Calculated properties

Q: What does r²SCAN+rVV10 give for a T-phase (P4mm) PbTiO3 (001) layer between two grounded Pt (001) contacts (17 cation planes thick, ending in TiO2, fcc Pt strained to fit the film, abrupt single-domain model, with Hf in place of all the outermost cations at its top interface, polarized toward the top interface, planes counted from the interface that the polarization points away from) (remark: not checked against measurements)?
A: The local density of states at the Fermi energy in cation plane 1 is 0.038 per eV per cation, the local density of states at the Fermi energy in cation plane 2 is 0.0031 per eV per cation, the local density of states at the Fermi energy in cation plane 3 is 0.00070 per eV per cation, the local density of states at the Fermi energy in cation plane 4 is 6e-05 per eV per cation, the local density of states at the Fermi energy in cation plane 5 is 1.8e-05 per eV per cation and the local density of states at the Fermi energy in cation plane 6 is 3.7e-06 per eV per cation.

Task: estimate the r²SCAN+rVV10 result for the short-circuited RuO2(101)/wz-ZnO(0001)/RuO2(101) heterostructure with each electrode terminated by its O plane (8 cation planes thick, rutile RuO2 strained to fit the film, abrupt single-domain model, planes counted from the interface that the polarization points away from) (remark: not checked against measurements).
Answer: local density of states at the Fermi energy in cation plane 1 0.078 per eV per cation, local density of states at the Fermi energy in cation plane 2 0.011 per eV per cation, local density of states at the Fermi energy in cation plane 3 0.0011 per eV per cation, local density of states at the Fermi energy in cation plane 4 0.00022 per eV per cation, local density of states at the Fermi energy in cation plane 5 8.9e-05 per eV per cation and local density of states at the Fermi energy in cation plane 6 0.00025 per eV per cation

Task: estimate the r²SCAN+rVV10 result for a wurtzite Al0.67Sc0.33N(0001) film sandwiched between two Pt(111) electrodes under short-circuit boundary conditions (8 cation planes thick, ordered alloy with zigzag chains of the rarer cation, fcc Pt strained to fit the film, abrupt single-domain model, with Al in place of all the outermost cations at its top interface, polarized toward the top interface, planes counted from the interface that the polarization points away from) (remark: not checked against measurements).
Answer: local density of states at the Fermi energy in cation plane 1 0.021 per eV per cation, local density of states at the Fermi energy in cation plane 2 0.0027 per eV per cation, local density of states at the Fermi energy in cation plane 3 0.00034 per eV per cation, local density of states at the Fermi energy in cation plane 4 9.7e-05 per eV per cation, local density of states at the Fermi energy in cation plane 5 0.00039 per eV per cation and local density of states at the Fermi energy in cation plane 6 0.00063 per eV per cation

Q: What does r²SCAN+rVV10 give for a zero-bias MIM junction of FE Hf0.5Zr0.5O2(111) (Pca2_1) with Ru(0001) on both sides (6 cation planes thick, ordered alloy, hcp Ru strained to fit the film, abrupt single-domain model, polarization counted from cubic fluorite, with 1/4 O added for each outermost cation at its top interface, polarized away from the top interface, planes counted from the interface that the polarization points away from) (remark: not checked against measurements)?
A: The local density of states at the Fermi energy in cation plane 1 is 0.060 per eV per cation, the local density of states at the Fermi energy in cation plane 2 is 0.0029 per eV per cation, the local density of states at the Fermi energy in cation plane 3 is 0.00015 per eV per cation, the local density of states at the Fermi energy in cation plane 4 is 0.00032 per eV per cation, the local density of states at the Fermi energy in cation plane 5 is 0.0062 per eV per cation and the local density of states at the Fermi energy in cation plane 6 is 0.12 per eV per cation.

Task: estimate the r²SCAN+rVV10 result for a shorted capacitor of polar (Pca21) Hf0.5Zr0.5O2 (001) between IrAl(110) electrodes (8 cation planes thick, ordered alloy, CsCl-type IrAl strained to fit the film, abrupt single-domain model, polarization counted from cubic fluorite, polarized from bottom to top, with one O vacancy in the outermost layer at the top interface, one per 79 Å², neutral cell, planes counted from the interface that the polarization points away from) (remark: not checked against measurements).
Answer: local density of states at the Fermi energy in cation plane 1 0.053 per eV per cation, local density of states at the Fermi energy in cation plane 2 0.0019 per eV per cation, local density of states at the Fermi energy in cation plane 3 0.00015 per eV per cation, local density of states at the Fermi energy in cation plane 4 9.2e-06 per eV per cation, local density of states at the Fermi energy in cation plane 5 2.2e-05 per eV per cation and local density of states at the Fermi energy in cation plane 6 0.00030 per eV per cation

Task: estimate the r²SCAN+rVV10 result for a short-circuited IrO2(100)/HfO2(001)/IrO2(100) capacitor with a polar Pca2_1 film and O-terminated electrodes (8 cation planes thick, rutile IrO2 strained to fit the film, abrupt single-domain model, polarization counted from cubic fluorite, planes counted from the interface that the polarization points away from) (remark: not checked against measurements; the electrode is strained by up to 5.1%; the film became distorted at an interface).
Answer: local density of states at the Fermi energy in cation plane 1 0.063 per eV per cation, local density of states at the Fermi energy in cation plane 2 0.0039 per eV per cation, local density of states at the Fermi energy in cation plane 3 0.00050 per eV per cation, local density of states at the Fermi energy in cation plane 4 3.6e-05 per eV per cation, local density of states at the Fermi energy in cation plane 5 1.8e-05 per eV per cation and local density of states at the Fermi energy in cation plane 6 0.00017 per eV per cation

Task: estimate the r²SCAN+rVV10 result for a zero-bias MIM junction of FE Hf0.5Zr0.5O2(111) (Pca2_1) with Ti(0001) on both sides (6 cation planes thick, ordered alloy, hcp Ti strained to fit the film, abrupt single-domain model, polarization counted from cubic fluorite, planes counted from the interface that the polarization points away from) (remark: not checked against measurements; the electrode is strained by up to 7.9%; an electrode reconstructed).
Answer: local density of states at the Fermi energy in cation plane 1 0.12 per eV per cation, local density of states at the Fermi energy in cation plane 2 0.0071 per eV per cation, local density of states at the Fermi energy in cation plane 3 0.00039 per eV per cation, local density of states at the Fermi energy in cation plane 4 0.00043 per eV per cation, local density of states at the Fermi energy in cation plane 5 0.0091 per eV per cation and local density of states at the Fermi energy in cation plane 6 0.16 per eV per cation

Task: estimate the r²SCAN+rVV10 result for ferroelectric orthorhombic (Pca2_1) Hf0.5Zr0.5O2(001) sandwiched between short-circuited Co-terminated CoSi2(001) electrodes (8 cation planes thick, ordered alloy, fluorite-type CoSi2 strained to fit the film, abrupt single-domain model, polarization counted from cubic fluorite, polarized from bottom to top, with one O vacancy in the outermost layer at the bottom interface, one per 53 Å², neutral cell, planes counted from the interface that the polarization points away from) (remark: not checked against measurements; the electrode is strained by up to 5.1%).
Answer: local density of states at the Fermi energy in cation plane 1 0.059 per eV per cation, local density of states at the Fermi energy in cation plane 2 0.0038 per eV per cation, local density of states at the Fermi energy in cation plane 3 0.00038 per eV per cation, local density of states at the Fermi energy in cation plane 4 2.8e-05 per eV per cation, local density of states at the Fermi energy in cation plane 5 3.4e-05 per eV per cation and local density of states at the Fermi energy in cation plane 6 0.00047 per eV per cation

Q: What does r²SCAN+rVV10 give for a zero-bias MIM junction of FE Hf0.5Zr0.5O2(001) (Pca2_1) with W(110) on both sides (8 cation planes thick, ordered alloy, bcc W strained to fit the film, single domain, polarization counted from cubic fluorite, with Si in place of all the outermost cations at its top interface, polarized away from the top interface, planes counted from the interface that the polarization points away from) (remark: not checked against measurements; an interface reacted)?
A: The local density of states at the Fermi energy in cation plane 1 is 0.020 per eV per cation, the local density of states at the Fermi energy in cation plane 2 is 0.0033 per eV per cation, the local density of states at the Fermi energy in cation plane 3 is 0.00030 per eV per cation, the local density of states at the Fermi energy in cation plane 4 is 1.7e-05 per eV per cation, the local density of states at the Fermi energy in cation plane 5 is 4.7e-05 per eV per cation and the local density of states at the Fermi energy in cation plane 6 is 0.00059 per eV per cation.

Task: estimate the r²SCAN+rVV10 result for a short-circuited TiN(111)/Hf0.5Zr0.5O2(001)/TiN(111) capacitor with a polar Pca2_1 film and Ti-terminated electrodes (8 cation planes thick, ordered alloy, rock-salt TiN strained to fit the film, abrupt single-domain model, polarization counted from cubic fluorite, with Ti in place of all the outermost cations at its top interface, polarized toward the top interface, planes counted from the interface that the polarization points away from) (remark: not checked against measurements; the film became distorted at an interface).
Answer: local density of states at the Fermi energy in cation plane 1 0.22 per eV per cation, local density of states at the Fermi energy in cation plane 2 0.013 per eV per cation, local density of states at the Fermi energy in cation plane 3 0.0018 per eV per cation, local density of states at the Fermi energy in cation plane 4 0.00041 per eV per cation, local density of states at the Fermi energy in cation plane 5 0.0016 per eV per cation and local density of states at the Fermi energy in cation plane 6 0.029 per eV per cation

Q: What does r²SCAN+rVV10 give for the short-circuited VN(111)/wz-AlN(0001)/VN(111) heterostructure with each electrode terminated by its N plane (single-domain slab with 8 cation planes, rock-salt-structured VN strained to match it, abrupt contacts, planes indexed in the direction of the polarization) (remark: not checked against measurements; the electrode is strained by up to 5.6%; an electrode reconstructed)?
A: The local density of states at the Fermi energy in cation plane 1 is 0.0031 per eV per cation, the local density of states at the Fermi energy in cation plane 2 is 0.00087 per eV per cation, the local density of states at the Fermi energy in cation plane 3 is 0.00011 per eV per cation, the local density of states at the Fermi energy in cation plane 4 is 2.6e-05 per eV per cation, the local density of states at the Fermi energy in cation plane 5 is 6.4e-05 per eV per cation and the local density of states at the Fermi energy in cation plane 6 is 0.00057 per eV per cation.

Task: estimate the r²SCAN+rVV10 result for a short-circuited NbN(111)/Hf0.5Zr0.5O2(001)/NbN(111) capacitor with a polar Pca2_1 film and Nb-terminated electrodes (8 cation planes thick, ordered alloy, rock-salt NbN strained to fit the film, abrupt single-domain model, polarization counted from cubic fluorite, planes counted from the interface that the polarization points away from) (remark: not checked against measurements; an electrode reconstructed).
Answer: local density of states at the Fermi energy in cation plane 1 0.21 per eV per cation, local density of states at the Fermi energy in cation plane 2 0.015 per eV per cation, local density of states at the Fermi energy in cation plane 3 0.0016 per eV per cation, local density of states at the Fermi energy in cation plane 4 0.00032 per eV per cation, local density of states at the Fermi energy in cation plane 5 0.0012 per eV per cation and local density of states at the Fermi energy in cation plane 6 0.014 per eV per cation